DFT results

r2SCAN+D4 predicts that tetragonal CaCu$_6$As$_2$ (P4/mmm) has an electronic density of states near the Fermi level (within about 0.4 eV) of 0.313 states/eV per atom.

r2SCAN+SOC predicts that a cadmium-for-gallium substitution in rhombohedral Ba$_2$Au$_6$ZnGa (R-3m) (1/4 substitution) has an electronic density of states near the Fermi level (within about 0.4 eV) of 0.398 states/eV per atom.

r2SCAN+rVV10 gives a neutral Zn-on-Cu antisite (site 1 of 2) in Ca2Cu3Zn (Fmmm) (36-atom cell) an electronic density of states near the Fermi level (within about 0.4 eV) of 0.442 states/eV per atom.

GGA-PBEsol gives Nb9Pd25Au2 (Cm) (close pair) an electronic density of states near the Fermi level (within about 0.4 eV) of 0.512 states/eV per atom.